## single Zr adatom on the Si-terminated (110) surface of C49-ZrSi2, top atoms rearranged into the most stable geometry found in the bulk-terminated surface cell
RPBE results
remark: not checked against measurements; its lowest form is Si vacancy plus Zr on Si's site plus 2 × Si adatom; may include the magnetism of the slab's underside; this form of the face wouldn't be stable in equilibrium
ΔE_f^eff vs. stoichiometric bulk at 300 °C: 0.70 eV

## WSi2 (I4/mmm), silicon self-interstitial
DFT (r2SCAN) results
remark: not checked against measurements; may not be converged with the cell's size
effective formation energy at 300 °C and exact stoichiometry: 5.94 eV

## MoSi2 (I4/mmm), paired Mo and Si vacancies
DFT (r2SCAN) results
remark: this method missed its lab check on diffusion in compounds; uses lower magnetic states in which it wasn't relaxed; may not be converged with the cell's size
effective formation energy at 300 °C and exact stoichiometry: 3.98 eV